Simulation summary

crystal & system & theory & remark & core-level O 1s binding-energy shift (relative to its element's mean in the defect-free film, mean over the 4 sites where it's bonded to 1 In and 2 Ga) [eV] & core-level O 1s binding-energy shift (relative to its element's mean in the defect-free film, mean over the 7 sites where it's bonded to 1 In, 1 Ga and 1 Zn) [eV] \\
\hline
InGaZnO4 (amorphous, low density, 5.53 g/cm³) & O atom (of those within 4 Å) whose 1s level changes most at an O vacancy (charge 0) & HSE06 ΔSCF on r2SCAN geometries & not checked against measurements; a learned potential made the glass; some sites may ionize in a larger cell; some sites include a lasting rearrangement of the glass & 0.23 & -0.19 \\